Q: What does PBE+D3(BJ) give for a sheet of HfZrS4 in C2/m (2 layers)?
A: The electron affinity is 5.31 eV.

Task: estimate the vdW-DF2 result for 2H-WTe2 in P63/mmc (remark: doubtful).
Answer: electron effective mass 0.47 electron masses